First-principles data

Formula  Case  Method  Remark  Result
reaction SnClI₃(g) → SnI₃(g) + Cl(g)  -  r²SCAN-D4//ωB97X-D3(BJ)  not checked against measurements  BDE(0 K) 3.30 eV
a-SiCN:H (21 at.% H, Si₄₆N₃₂C₂₆H₂₈)  reaction Si-H + HF → Si-F + H2 of one molecule with one Si-H bond, attack at Si bearing 1 H, 1 N and 2 C, leaving H attached to 1 Si, at one 1.49 Å bond selected for a low-energy TS  PBE0-D3(BJ) on r²SCAN+rVV10 geometries  barely checked against measurements; the glass is a bond-switching model; other bonds change too; this glass's gap and easiest reactions may be those of defects; probably about 0.2 eV too low, to judge by coupled cluster on molecules; the highest of 2 saddles; a higher saddle may lie on the way  transition-state energy relative to the gas-phase molecule and pristine glass 0.42 eV; ETS − E(lowest state of the molecule beside the bond) 0.79 eV